Computed values

HfZn (#221), (221) slab by r2SCAN → work function Φ 4.00 eV
IrTeO6 (#148), (02-21) slab by r2SCAN → work function Φ 6.30 eV
orthorhombic Cu3Ge, (101) slab by r2SCAN → work function Φ 4.56 eV; vs observed: Cu3Ge (Pmmn): work function = 4.47 eV (epitaxial film on sapphire, average value, Kelvin probe force microscopy)
LaFe2Si2 (#139), (103) slab, without spin polarization by PBEsol → work function Φ 3.86 eV
Ti2(CN2)3 (R-3c), (02-21) surface by r2SCAN → work function Φ 4.28 eV
Cr6GaGe (#200), (201) slab by r2SCAN → work function Φ 4.52 eV
Fe4Pt3Ga (I4/mmm), (112) surface by r2SCAN → work function Φ 4.76 eV
Mn2CuGa (#139), (100) slab by r2SCAN → work function Φ 4.38 eV
NiPd2 (I4/mmm), (102) surface by r2SCAN → work function Φ 4.73 eV
Mn4Ge (#12), (20-1) slab by r2SCAN → work function Φ 4.29 eV
MnTh2N3 (Immm), (001) surface by r2SCAN → work function Φ 2.35 eV
KCo2Ge2 (I4/mmm), (001) surface by r2SCAN → work function Φ 1.27 eV
ZrTi5C6 (#12), (10-1) slab by r2SCAN → work function Φ 4.44 eV
Cr2Ru3Al (#164), (10-12) slab by PBEsol → work function Φ 4.94 eV
TaMn (Pm-3m), (210) surface, no spin by r2SCAN → work function Φ 4.18 eV
TiV2Pd9 (#164), (0001) slab by r2SCAN → work function Φ 4.69 eV